DFT results

Within rev-vdW-DF2, chlorine adatom on Si-terminated TaSi2(10-12) bearing 15.7 preadsorbed Si atoms per square nanometre (slab cell with a surface area of 1.53 nm²) (remark: the surface itself rearranges; the layer rearranges into a lower form than its reference; an adsorbed state may be short-lived; the layer has a lower arrangement that the search missed; the layer is metastable) is found to have a shortest interfacial Cl–Si bond, adsorbate Cl to surface Si of 2.10 angstrom.